DFT results

BaFe8CoSi4 in I4/mcm
functional: r²SCAN
ΔHf: -0.17 eV per atom

Rb8Sr8BiV7O32 in P1
functional: r²SCAN
shear elastic modulus: 31 GPa
E: 79 GPa

Sc2Zr6C7 in Fm-3m
functional: r²SCAN
density ρ: 5.78 g/cm3
energy relative to the most stable decomposition products: 116 meV/atom
cohesion energy: 7.17 eV per atom
D(EF): 0.41 per eV per atom

LaBiOS2 in R-3m
functional: r2SCAN+rVV10
density ρ: 6.18 g/cm3
energy relative to the most stable decomposition products: 31 meV/atom
cohesion energy: 5.09 eV per atom

BaCa2Ru2O7 in P4_2/mnm
functional: r2SCAN+rVV10
ΔHf: -2.27 eV per atom

UHf3C4 in C2/m, (001) surface
functional: RPBE
remark: on (001), next to C, Hf and U
N2 dissociation TS energy (RPBE): 0.35 eV
dissociative chemisorption energy of N2 with fragments on neighbouring sites at the RPBE level: -1.54 eV

GaAlTe2 in R3m
functional: r²SCAN
shear elastic modulus: 12 GPa
E: 29 GPa

Ba4Ce3HfO12 in R-3c, ion: O, by: vacancy, directions: 3
functional: a learned potential (on structures that it relaxed and DFT didn't)
MLIP migration energy for three-dimensional vacancy-mediated O diffusion: 1.03 eV